SrGdF5 (C2/c) by DFT-HSE06 → calculated smallest direct band-gap energy Eg,dir 9.27 eV
MgNi2O4 (I41/a) by DFT-HSE06 → calculated smallest direct band-gap energy Eg,dir 2.41 eV
CaY2O4 (Fd-3m) by DFT-HSE06 → calculated smallest direct band-gap energy Eg,dir 5.92 eV, calculated band gap in the presence of spin-orbit coupling 5.80 eV
Cu2TcCl6 (R-3) by DFT-HSE06 → calculated smallest direct band-gap energy Eg,dir 1.93 eV
moganite-type AlO4P (P2/c) by DFT-HSE06 → calculated smallest direct band-gap energy Eg,dir 7.77 eV, calculated band gap in the presence of spin-orbit coupling 7.71 eV; vs lab value: AlO4P (phase not stated): optical gap 8.1 eV
KCmGeSe4 (P21) by r²SCAN+rVV10 → calculated smallest direct band-gap energy Eg,dir 2.04 eV
NiO8P2Pb2 (P21/c) by DFT-HSE06 → calculated smallest direct band-gap energy Eg,dir 5.07 eV, calculated band gap in the presence of spin-orbit coupling 4.75 eV
As2CaSi (I-42d) by DFT-HSE06 → calculated smallest direct band-gap energy Eg,dir 2.09 eV, calculated band gap in the presence of spin-orbit coupling 1.53 eV
C54 Al2Ru by GW (G0W0@HSE06) → calculated smallest direct band-gap energy Eg,dir 1.67 eV, QP renormalization factor Z_VBM 0.80, quasiparticle weight at the conduction band minimum 0.75
K2CuHCl6 (P21/c) by r²SCAN+rVV10 → calculated smallest direct band-gap energy Eg,dir 1.10 eV
Br6KLiPb2 (R3) by r²SCAN+rVV10 → calculated smallest direct band-gap energy Eg,dir 3.36 eV, calculated band gap in the presence of spin-orbit coupling 2.27 eV
Ba2GdO6Ta (Fm-3m) by DFT-HSE06 → calculated smallest direct band-gap energy Eg,dir 4.88 eV, calculated band gap in the presence of spin-orbit coupling 4.73 eV
CeMgRbTe3 (Cmcm) by DFT-HSE06 → calculated smallest direct band-gap energy Eg,dir 2.65 eV
BeF4Pb (I41/amd) by DFT-r2SCAN → calculated smallest direct band-gap energy Eg,dir 6.32 eV, calculated band gap in the presence of spin-orbit coupling 5.50 eV
Ag4O4STe (P213) by DFT-HSE06 → calculated smallest direct band-gap energy Eg,dir 1.89 eV, calculated band gap in the presence of spin-orbit coupling 1.74 eV, calculated SOC-corrected minimum direct gap 1.81 eV
NiO4Rh2 (I41md) by GW (G0W0@r²SCAN) → calculated smallest direct band-gap energy Eg,dir 1.37 eV, calculated band gap in the presence of spin-orbit coupling 1.32 eV, QP renormalization factor Z_VBM 0.69, quasiparticle weight at the conduction band minimum 0.58